Calculations on MgSnAsP in #24 with HSEsol yield an atomic volume of 25.7 Å3/atom.

Calculations on Ag4MgZn7In4Te16 in #82 with HSEsol yield a net magnetic moment μ of 0.00 μB/atom.

Calculations on SrZr(BO3)2 in R-3 with DFT (r2SCAN) yield a density of 4.02 g/cm3, an E_hull (compound itself excluded from the hull) of -3 meV atom⁻¹ and an E_coh of 6.86 eV per atom.

With r2SCAN+rVV10, we obtain for tantalum molybdenum silicide (Ta2Mo3Si) in #194 a bulk modulus of 247 GPa.

With DFT (r2SCAN), we obtain for indium aluminum nitride (In2AlN3) in #36 an atomic volume of 13.6 Å3/atom.

Calculations on intermetallic NaPt4Ga2 in #136 with DFT (r2SCAN) yield a bulk modulus of 151 GPa.

Calculations on niobium cobalt arsenide (NbCoAs) in #62 with DFT-PBEsol yield a density of 9.22 g/cm3, an E_hull (compound itself excluded from the hull) of -97 meV atom⁻¹ and a Fermi-level density of states of 0.77 per eV per atom.

With hybrid DFT (HSE06), we obtain for nickel tin fluoride (NiSnF4) in #2 a calculated E_g^dir of 4.56 eV, a density of 5.01 g/cm3 and an E_hull (compound itself excluded from the hull) of 32 meV atom⁻¹.

Calculations on a Ca2GaSbO6(111) slab in #14 with DFT (r2SCAN) yield a surface formation energy of 1.49 J/m².

Calculations on lutetium tantalate (LuTaO4) in #13 with an optimally tuned hybrid (PBE-based) yield a tuned fraction of short-range exact exchange of 26.4 % and a ⟨r²⟩ − ⟨r⟩² of the Wannier function used for tuning of 1.08 Å².

With HSE06, as a correction to r2SCAN+rVV10, we obtain for a (11-20) slab of barium hexafluorostannate (BaSnF6) in #148 an ionization potential from the HSE06 hybrid functional of 11.11 eV and an EA (HSE06, most stable surface) of 3.24 eV.

Calculations on alpha-Ga4GeO8 in C2/m with DFT (r2SCAN) yield a depth of the hole polaron level of 1.83 eV and a hole self-trapping energy of 0.68 eV.

With B3LYP, we obtain for lutetium bismuth rhodium oxide (Lu7Bi8RhO32) in #5 an atomic volume of 13.0 Å3/atom.

In the lab, CdAs2 (I4122) shows a band gap of 1.0 eV (298 K). Calculations on cadmium diarsenide (CdAs2) in #14 with hybrid DFT (HSE06) yield a calculated bandgap of 0.63 eV.

With band alignment (HSE06, as a correction to r2SCAN+rVV10), we obtain for a GeSi7(311) slab in #215 a CBM energy above the H⁺/H₂ level at pH 7 (HSE06) of -0.16 eV, a HSE06 driving force for water oxidation at pH 7 of -0.12 eV and a lower of the HER and OER driving forces at pH 7 for the most stable facet (HSE06) of -0.16 eV.

Calculations on a neutral Li vacancy in lithium iron oxide (Li8Fe4O11) in #1 (Li-rich conditions) with DFT (r2SCAN) yield a defect formation enthalpy ΔH_f of 3.15 eV.